Simulation summary

Within DFT (PBEsol), Ni12HgAl3 (space group P4/mmm) is found to have a magnetic moment per atom of 0.21 μ_B/atom.

Within PBE+D3(BJ), K2AgGaH6 (space group Fm-3m) (at 6 gigapascals) is found to have an average DOS within approximately ±0.2 eV of the Fermi level of 0.091 states/eV per atom.

Within PET-OMat-S (machine-learned potential), In2Cu3Sn2 (space group C2/m) (remark: doubtful) is found to have a bulk modulus K of 64 GPa.

Within DFT (PBE), PtAgCu2 (space group R-3m) (+1.6% uniaxial strain along [0001], other dimensions held) (remark: doubtful) is found to have a ΔE vs. the undeformed cell of 2.413 meV atom⁻¹.

Within DFT (PBE), ReSSe (space group P63mc) is found to have an average DOS within approximately ±0.2 eV of the Fermi level of 0.715 states/eV per atom.

Experiment gives unstrained Fe (α, Im-3m) an ordered moment of 2.175 μB (for Fe, 300 K, spin moment). alpha-Fe (under uniaxial strain of -2.4% in the [001] direction) was studied in DFT-LDA, where its average DOS within approximately ±0.2 eV of the Fermi level equals 0.983 states/eV per atom, its average Fermi velocity equals 4.101 10⁵ m/s, its spin polarisation near the Fermi level equals 42.94 % and its largest on-site spin moment equals 2.105 Bohr magnetons.

A two-dimensional (2D) nanosheet of V2FeO6 was studied in HSE06 hybrid DFT, where its magnetic moment per atom equals 0.22 μ_B/atom.

Measurements on BaTiO3 (P4mm) find a band gap of 3.3 eV (n-type). tetragonal BaTiO3 (space group P4mm) (under uniaxial strain of -0.5% in the [100] direction) was studied in optB86b-vdW, where its calculated energy gap equals 1.83 eV.

Within DFT (PBE), LuScTa2O8 (space group P2) (under uniaxial strain of +1.5% in the [001] direction) (remark: doubtful) is found to have an electron band mass of 2.16 m0.

WMo3Te8 (space group P-6m2) was studied in rVV10, where its cell volume per atom equals 26.6 Å³ per atom.

Within r2SCAN meta-GGA, Ag2MnC2O6 (space group P21/c) is found to have a magnetic moment per atom of 0.00 μ_B/atom.

Within PBE+D3(BJ), ZnCd3Se4 (space group I-42m) (remark: doubtful) is found to have an average high-frequency dielectric constant of 9.678.